Simulation summary

Ti5Zn2Al [I4/mmm] / DFT-r2SCAN / shear modulus G 66 GPa / Young's modulus 166 GPa
MnVO4 [Cmcm], temperature: 300 / DFT-r2SCAN (remark: without scattering by spins) / LTC in the direction of easiest heat flow at 300 K from the phonon Boltzmann equation at the r2SCAN level 7.30 W m⁻¹ K⁻¹ / lattice contribution to the thermal conductivity at 300 K (directional average, single isotope per element, r2SCAN + BTE) 6.69 W m⁻¹ K⁻¹ / lattice thermal conductivity κ_a at 300 K from r2SCAN BTE calculations 7.30 W m⁻¹ K⁻¹ / b-axis lattice thermal conductivity at 300 K from the Boltzmann transport equation with r2SCAN 5.52 W m⁻¹ K⁻¹ / r2SCAN BTE lattice thermal conductivity along c at 300 K 7.22 W m⁻¹ K⁻¹